Simulation summary

Hf3SSe5 in R3
functional: rSCAN
direction-averaged hole mass mh (harmonic mean): 0.346 m_0